vdW-DF-cx gives the point defect Laᵢ⁰ in hexagonal AuLaSi in P6₃/mmc (24-atom cell, μi = μi(pure element)) (remark: doubtful: it includes the strain energy of another functional's geometry) a formation energy of 1.7 eV. PET-OMat-S (machine-learned potential) gives Sn substituting for In (site 1 of 5) in In5AlAs2Sb4 in Pm (1 in 10) a substitution energy of 0.4 eV. HSE06+D3(BJ) predicts that monoclinic Zr₃HfS₆Se₂ in P2/m has a formation energy of -1.8 eV per atom. DFT-HSE06 predicts that monoclinic Rh₃Co₃Mo₂ in Pm (remark: doubtful: it includes the strain energy of another functional's geometry) has a formation energy of -0.1 eV per atom. DFT (LDA) gives the point defect Va_Al⁰ (site 2 of 6) in orthorhombic Al₆AgNiTi₄ in Imm2 (supercell size: 24 atoms) a density of states within about 0.4 eV of the Fermi level of 0.824 states/eV per atom, a net spin moment of the cell of 0.000 μB and a largest spin moment on one atom of 0.000 μB. rSCAN predicts that the point defect In_Hf in hexagonal Hf₂S in P6₃/mmc (1 out of 16) (remark: doubtful: it includes the strain energy of another functional's geometry) has a substitution energy of 1.2 eV. DFT (LDA) predicts that the (010) surface of SrHN in Cmcm (12.6 Å film) (remark: doubtful: it includes the strain energy of another functional's geometry) has a surface energy of 0.7 J/m². DFT-PBEsol gives a (11-20) slab of NiAs-type MgTe (film 10.5 angstroms in thickness) a surface energy of 0.5 J/m². DFT-r2SCAN gives Cu6GaSn in P-6m2 (remark: doubtful: the k-mesh, or the interpolation on it, may be too coarse) a lattice constant a of 5.329 Å and a lattice constant c of 4.273 Å. DFT-r2SCAN gives a (001) slab of cubic RhAsS in P2₁3 (film 5.8 angstroms in thickness) an ionization potential of 5.2 eV. OFR2 predicts that the point defect Y_La⁰ (site 5 of 5) in tetragonal ScY₃La₁₂ in P4/mmm (32-atom cell, μi = μi(pure element)) (remark: doubtful: it includes the strain energy of another functional's geometry) has a formation energy of 0.1 eV. DFT-r2SCAN gives the point defect N_C (site 3 of 3) in rhombohedral NbHf₄C₅ in R-3m (1 out of 20) a lattice constant a of 3.254 Å, a lattice constant c of 39.87 Å, a mean distance from the doped site to its 6 nearest neighbours of 2.305 Å and a change in volume per atom of -0.243 %.